compound  symmetry  system  theory  remark  result
(101)-oriented alpha-cristobalite SiO2 with 4.9 Q3 Si-OH surface sites per nm²  -  band of the rock of CH3 bonded to Si (mixed with the antisymmetric Si-C stretch of CH3 bonded to Si; the 3rd highest in wavenumber of 3 such; 2 modes per cell) at the reacting site before the step O-SiMe3* + ZrCl4 → O-ZrCl3* + SiMe3Cl (earlier: SiMe3(NMe2) binds at O-H and loses NMe2 as HNMe2), 1.6 nm² supercell  DFT (PBEsol)  such values missed their lab check in r2SCAN+rVV10; less sure, as it couples to atoms that were held  harmonic wavenumber (intensity-weighted mean) 641 cm-1
monoclinic HfO2  P2_1/c  Ca_Hf-Li_i, charge 0, spin 1/2, about C1 symmetry, nucleus: Hf with 7 O at 2.05 to 2.24 Å, 2.12 Å from the atom with the most spin  r²SCAN on HSE06 geometries  this charge is never the stable one; the isotropic part lacks core polarization  isotropic ¹⁷⁷Hf hyperfine coupling a -15.3 MHz; axial ¹⁷⁷Hf hyperfine coupling b (A∥ = a + 2b) -0.51 MHz